Calculated properties

[MACE-MPA-0 (machine-learned potential)] In₂ZnTi in P4/mmm, Au_Zn center, sublattice concentration 1/8: energy of substitution = -0.52 eV